According to transition-state theory on HSE06-D3(BJ)//r2SCAN+rVV10, the reaction O-H* + Ta(NtBu)(NMe2)3 → O-Ta(NHtBu)(NMe2)3* (Ta(NtBu)(NMe2)3 = (tert-butylimido)tris(dimethylamido)tantalum) on model SiOCH: methylated a-SiO2, 2.8 Si-CH3 nm⁻², 1.4 OH nm⁻² (1.45 nm² slab cell, gas phase at 10 Pa) (remark: r2SCAN+rVV10 missed its lab check on sticking probabilities; one patch of a glass that a learned potential made; the slab may have a lower form; with estimated vibrations) has a log10 of the rate constant of the reaction from the adsorbed state in s⁻¹ (250 °C) of 10.2.